Calculated properties

DFT (r2SCAN) predicts that an O atom (bonded to 1 In, 1 Ga and 1 Zn; 2.83 Å from the defect) at an O vacancy holding one H (charge -1; as H on metal; the missing O was bonded to 2 Ga and 1 Zn; nearest metals Zn at 1.6 Å, Ga at 1.8 Å, Ga at 1.9 Å, Zn at 3.2 Å and In at 3.3 Å) in amorphous InGaZnO4 (remark: such values missed their lab check; a learned potential made the glass; it may ionize in a larger cell; metals trap two of the electrons, and in HSE06 such forms are almost never as stable as charge +1) has a ¹⁷O quadrupolar coupling constant C_Q of 3.98 MHz and a η (EFG) of 0.42.